Calculated properties

At the PBEsol level, Ni4GeSi3 (Pm) (+1.5% uniaxial strain along [001], other dimensions held) shows a DOS within ~0.2 eV of E_F of 0.281 states/eV per atom.
According to LDA, monoclinic In2GaAl3As6 (#8) has a volume of 24.1 A^3/atom.
According to r2SCAN, a two-dimensional structure of SiPH6F has an electron effective mass of 0.49 mₑ.
According to PBEsol, orthorhombic NaAlAsI (#69) (+0.5% biaxial strain in the (010) plane) has a computed bandgap of 1.04 eV.
According to PET-OMat-S (machine-learned potential), tetragonal SrMn2Si2 (#99) has a lowest zone-centre optic mode frequency (negative when imaginary) of 86.19 cm-1.
At the PBEsol level, orthorhombic Fe6Co5Ni (#47) (+3% shear strain between [010] and [100]) shows a computed bandgap of 0.00 eV.
At the PBEsol level, hexagonal WMoS2Se2 (#187) shows a hole conductivity effective mass (directional harmonic mean) of 0.746 mₑ.
According to PBEsol, InGaN2 (P3m1) has a second-order elastic constant C33 of 309.4 GPa and a second-order elastic constant C44 of 59.84 GPa.
According to r2SCAN, cubic CaLaTi2O6 (#225) (on the lattice of CaLaRu2O6) has a computed bandgap of 0.00 eV.
At the PBE level, monoclinic GaAl3N4 (#6) shows a volume of 10.9 A^3/atom.
At the r²SCAN+rVV10 level, α-SnO (+1.5% biaxial strain in the (001) plane) shows a computed lowest direct bandgap of 2.160 eV. Measurements on unstrained SnO (P4/nmm) find a smallest direct gap of 2.27 eV.
According to PBE, rhombohedral HfZrC2 (#166) (-3.6% uniaxial strain along [1-100], other dimensions held) has a computed bandgap of 0.00 eV.